First-principles data

Formula  System  Functional  Remark  Lower limit of log10 of the uptake-rate ratio Ru(0001)/SiOCH at 150 °C  Upper bound for the uptake rate on Ru(0001) relative to that on SiOCH, as log10, at 150 °C
bare Ru(0001) versus methylated amorphous SiO2 (a model of SiOCH), with 2.8 Si-CH3 and 1.4 OH per nm²  initial uptake of bis(ethylcyclopentadienyl)ruthenium after the inhibitor benzotriazole (100 Pa; a full layer wherever it stays), precursor at 10 Pa  transition-state theory on optB88-vdW//r²SCAN+rVV10 (no better than guessing on published processes)  r2SCAN+rVV10 missed its lab check on sticking probabilities; first steps on ideal surfaces, not a film's selectivity; one patch of a glass that a learned potential made; the limits are for a further step that takes 1 s or no time; the slab may have a lower form; this approach missed its lab check on selectivity; uptake on Ru(0001) may be too high; uptake on SiOCH may be too high  14.4  18.1